Computed values

HISS gives a sheet of CdMn2Br6 (space group P-31m) (1 layer) a calculated band gap Eg of 5.0 eV.

HISS+SOC gives YRh2B2C (space group #139) a calculated band gap Eg of 0.0 eV.